Ti2CrSi6 in C222 / r²SCAN / mean interband ε2 from 800 to 2500 nm 26
Zr3Ir2PdZn3 in P-62m / r²SCAN / states at the Fermi level 0.63 per eV per atom
Na3NbS4 in Fdd2 / HSE06 / calculated least direct gap 3.19 eV / calculated band gap with spin-orbit coupling 3.19 eV
MnAu7 in Fm-3m / HSE06 / calculated band gap 0.00 eV
GdCu2ScO4 in P-3m1 / r²SCAN shifted to the HSE06 gap / refractive index at 589 nm (across c) 2.31 / refractive index at 589 nm (along c) 2.13
CsTlHg2Se4 in I222 / r²SCAN+rVV10 / shear modulus 8.9 GPa / Young's modulus 23.0 GPa / Poisson ratio 0.29 / density 6.55 g/cm³ / hydrostatic bulk modulus 16.8 GPa / universal anisotropy index 0.98
Ta5Nb6Rh in Cmmm / r²SCAN / interband ε2 (0.5 eV) 107 / interband ε2 (0.75 eV) 57 / interband ε2 (1 eV) 49 / interband ε2 (1.25 eV) 41 / interband ε2 (1.5 eV) 31 / interband ε2 (2 eV) 24
La4GePS2 in P2/m / r²SCAN+rVV10 (remark: metallic, and in good metals electrons carry most of the heat) / bulk over shear modulus 1.69 / longitudinal sound speed 4.94 km/s / transverse sound speed 2.84 km/s / mean sound speed 3.15 km/s / Debye temperature 311 K / minimum lattice thermal conductivity 0.65 W/(m K)